Calculations on SiCl4 adsorbed on Si-terminated IrSi(011) (axes b < a < c) carrying 19.1 preadsorbed Ir per nm² (1.57 nm² surface supercell) with optB88-vdW//rev-vdW-DF2 (remark: the same calculation in rev-vdW-DF2 missed its lab check on clean surfaces; the surface itself rearranges) yield an energy of adsorption (negative = exothermic) of -0.71 eV.
Calculations on the decomposition of HCOOH* to HCOO* + H* on the (10-15) surface of ruthenium precovered with ethylbenzene at 1.8 molecules per square nanometer (1.69 nm² cell, PhEt: ethylbenzene) with harmonic transition-state theory on RPBE//rev-vdW-DF2 (remark: any barrier to entering the layer is left out) yield a log10 of the unblocked reaction probability per gas-surface encounter at 300 °C (no blocking by the layer) of -4.5.